Simulation summary

At the r2SCAN with HSE06 band edges level, S vacancy in CaCuSF (P4/nmm) (remark: further charges may be stable) shows a transition level above valence band (0/-1) of 2.70 eV, a transition level below conduction band (0/-1) of 0.19 eV, a transition level above valence band (-1/-2) of 2.75 eV and a transition level below conduction band (-1/-2) of 0.14 eV.
According to r2SCAN with HSE06 band edges, a N-for-Se substitution (NSe) in tetragonal copper cadmium germanium selenide (in the growth that favours it most) has a formation energy with Fermi level in mid gap of 2.77 eV.